First-principles data

r2SCAN meta-GGA run on tetragonal SrOsB (#129) finished: volumetric mass density = 6.62 g/cc, crystal binding energy relative to isolated atoms = 5.62 eV atom⁻¹, total DOS at the Fermi energy = 0.69 per eV per atom
r2SCAN meta-GGA run on orthorhombic Ca2SiB7 (#26) finished: volumetric mass density = 2.65 g/cc, decomposition energy ΔEd (compound minus competing phases) = 25 meV per atom, crystal binding energy relative to isolated atoms = 5.68 eV atom⁻¹, total DOS at the Fermi energy = 0.13 per eV per atom